Formula; Symmetry; System; Method; Remark; E_f [eV]
Co3 Fe2 Pt3; P-4m2, No. 115; neutral antisite Fe on the Co sublattice (next to 4 Co, 4 Fe and 4 Pt), 32-atom host supercell, chemical potentials taken from the elemental phases; PBE; -; 0.01
InScN2; P3m1; neutral In interstitial, under -1% of biaxial strain in the (0001) plane, 36-atom cell, from the pure elements; PET-OMat-S (machine-learned potential); -; 5.08
Cu3 Se2; Cm, No. 8; neutral antisite Cu on the Se sublattice, Cu-rich limit, 30-atom supercell; PBEsol; -; 1.70
rock-salt AgCl; Fm-3m; neutral Ag interstitial, 32-atom cell, Ag-rich; MACE-MPA-0+D3(BJ) (machine-learned potential); -; 1.14
ordered Hf0.75Zr0.25Se2; C2/m, No. 12; neutral Hf vacancy (site 2 of 2), 24-atom host supercell, chemical potentials taken from the elemental phases; PBE; doubtful: it includes the strain energy of another functional's geometry; 7.05
ordered Ge0.375Si0.625; Amm2, No. 38; neutral Ge vacancy (site 1 of 2), Ge-rich limit, 32-atom supercell; optB88-vdW; doubtful: it includes the strain energy of another functional's geometry; 2.81
C1 N1 Zr3; R3c, No. 161; neutral N vacancy, 30-atom host supercell, chemical potentials taken from the elemental phases; LDA; doubtful: it includes the strain energy of another functional's geometry; 4.27
C2 Hf1 Ta1; R-3m, No. 166; neutral Ta vacancy, 32-atom host supercell, chemical potentials taken from the elemental phases; PBE; -; 5.71
Hf1 Pt1 Se2 Te2; P3m1, No. 156; neutral Te self-interstitial, 24-atom host supercell, chemical potentials taken from the elemental phases; LDA; doubtful: it includes the strain energy of another functional's geometry; 1.49
Ge3 Se3 Sn1 Te1; Pm, No. 6; neutral Sn vacancy, 32-atom host supercell, chemical potentials taken from the elemental phases; rVV10; -; 1.52
C1 Nb1; I4/mmm, No. 139; neutral C vacancy, (001) biaxial strain ε = +1.6%, 32-atom cell, Nb-rich limit; PET-OMAD-S (machine-learned potential); -; -1.30
HfS2; P63mc; neutral S interstitial, 24-atom cell, Hf-rich; PBE+D3(BJ); -; 3.68
C2 Nb1 Si1; P63mc, No. 186; neutral antisite C on the Si sublattice, 32-atom host supercell, chemical potentials taken from the elemental phases; r²SCAN; -; 4.58
monoclinic GaAlO3; C2/m; neutral O vacancy (next to 3 Al and 1 Ga), 30-atom cell, from the pure elements; MACE-MPA-0 (machine-learned potential); -; 5.90
1T-TiSe2; P-3m1; neutral Li interstitial, 27-atom cell, Ti-rich; PBE+D3(BJ); -; -1.73
α-SnO; P4/nmm, No. 129; neutral O vacancy, O-rich limit, 32-atom supercell; PBE+D3(BJ); -; 3.89
Mo1 S2 Se2 Ta1; P-6m2, No. 187; neutral antisite Se on the S sublattice, 24-atom host supercell, chemical potentials taken from the elemental phases; LDA; doubtful: it includes the strain energy of another functional's geometry; 0.53
Ba2 Mo1 O8 Ru1 Sr2; Amm2, No. 38; neutral Ba vacancy (site 1 of 2), 28-atom host supercell, chemical potentials taken from the elemental phases; LDA; doubtful: it includes the strain energy of another functional's geometry; 5.43
N2 Nb1 Ti1; P-6m2, No. 187; neutral N vacancy, 36-atom host supercell, chemical potentials taken from the elemental phases; MACE-MPA-0 (machine-learned potential); -; 2.19
O2 Si1; P1, No. 1; neutral O vacancy (site 2 of 8), O-rich limit, 24-atom supercell; PBE; -; 5.53
ZnSnN2; R3m; neutral Sn-on-Zn antisite, 28-atom cell, from the pure elements; RPBE; doubtful: it includes the strain energy of another functional's geometry; 2.06
PtPdSi2; Pmc21; neutral Pt vacancy, under -2% of biaxial strain in the (001) plane (on the ordered crystal's own axes), 32-atom cell, from the pure elements; PBE; -; 1.56
Ga3 Hf3 Ti2; P63/mcm, No. 193; neutral Ti vacancy, 32-atom host supercell, chemical potentials taken from the elemental phases; SevenNet-l3i5 (machine-learned potential); -; 2.15
ordered Si0.5Ge2.5N4; Pm, No. 6; neutral N vacancy (site 2 of 8), 28-atom host supercell, chemical potentials taken from the elemental phases; PBEsol; doubtful; 2.71
Al1 Sc1; R-3m, No. 166; neutral antisite Sc on the Al sublattice, (111) biaxial strain ε = +4.5%, 32-atom cell, Sc-rich limit; PBE; doubtful: it includes the strain energy of another functional's geometry; -0.15
HfZrC2; P4/mmm; neutral Zr vacancy, 32-atom cell, from the pure elements; MACE-MPA-0 (machine-learned potential); -; 7.99
C8 Hf1 Si7; Pm, No. 6; neutral antisite Si on the C sublattice (site 2 of 8), 32-atom host supercell, chemical potentials taken from the elemental phases; rVV10; doubtful: it includes the strain energy of another functional's geometry; 4.42
Hg1 O8 S1 Se1 Zn1; Pm, No. 6; neutral H at an interstitial site, 24-atom host supercell, chemical potentials taken from the elemental phases; MACE-MPA-0 (machine-learned potential); -; -0.77
ordered Sn0.2Si0.3Ge0.5; Cm, No. 8; neutral Si vacancy (site 2 of 3), 30-atom host supercell, chemical potentials taken from the elemental phases; SevenNet-l3i5 (machine-learned potential); -; 0.56
In1 Pb1 Ta6; Pm-3, No. 200; neutral Pb vacancy, 32-atom host supercell, chemical potentials taken from the elemental phases; SevenNet-0 (machine-learned potential); -; 2.39
Ga1 N1; -; neutral N self-interstitial, Ga-rich limit, 36-atom supercell; PET-OMat-S+D3(BJ) (machine-learned potential); -; 5.55
Al1 As1 In3 P3; R3m, No. 160; neutral P vacancy, 32-atom host supercell, chemical potentials taken from the elemental phases; PBEsol; doubtful: it includes the strain energy of another functional's geometry; 2.95